First-principles data

At the r²SCAN level, AlGa6PAs6 in No. 160 shows an a of 3.987 angstrom and a c of 68.36 angstrom. At the r2SCAN+rVV10 level, PtNi2F8 in No. 12 (remark: not the ground state; doubtful) shows a CBM effective mass of 1.95 m0. According to HSE, Be2Si2As3P in No. 5 has a volume per atom of 18.3 Å^3/atom. According to HSE, Al4CaBaSe4Te4 in No. 21 (remark: doubtful: the cell and its end members may not have kept one structure) has an enthalpy of mixing ΔH_mix from the Cccm end members BaAl2Se2Te2 and CaAl2Se2Te2 of 2.072 meV/atom. According to LDA, the (100) surface of Zr4CoPt in I422 (6.5 Å film) (remark: doubtful: it includes the strain energy of another functional's geometry) has a surface energy of 2.26 J m-2. According to r²SCAN, Ge substituting for Ga (site 2 of 6) in Ga6PSb5 in Pm (1 in 12) has a density of states N(E) averaged over approximately E_F ± 0.4 eV of 0.075 states/eV per atom. At the r²SCAN level, a neutral Li vacancy in KLi6BiO6 in R-3m (28-atom cell) shows a computed largest spacing between adjacent energy levels near the Fermi level of 3.006 eV and a computed E_LUMO − E_HOMO of 0.000 eV. At the LDA level, SrPd2Sb2 in P4/nmm shows a density of states N(E) averaged over approximately E_F ± 0.2 eV of 0.475 states/eV per atom.